| Crystal | Case | Method | Remark | Result |
|---|---|---|---|---|
| monoclinic hafnium oxide | complex of lanthanum on the hafnium site and tantalum on the hafnium site | HSE | - | binding energy E_b (E_F = E_v + E_g/2, isolated defects minus complex) 0.34 eV; binding energy E_b (n-type limit, E_F = E_c, isolated defects minus complex) -0.05 eV; binding energy E_b (neutral defects, isolated defects minus complex) 4.16 eV |
| monoclinic zirconia | complex of carbon on the oxygen site and chlorine on the oxygen site | PBE0 | a level of C_O–Cl_O may be missing | binding energy E_b (C_O (q = +3) + Cl_O (q = +1) -> (C_O–Cl_O) (q = +4), isolated defects minus complex) -0.11 eV; binding energy E_b (C_O (q = +2) + Cl_O (q = +1) -> (C_O–Cl_O) (q = +3), isolated defects minus complex) 0.34 eV; binding energy E_b (C_O (q = -2) + Cl_O (q = +1) -> (C_O–Cl_O) (q = -1), isolated defects minus complex) 0.66 eV; binding energy E_b (C_O (q = -2) + Cl_O (q = 0) -> (C_O–Cl_O) (q = -2), isolated defects minus complex) 0.36 eV |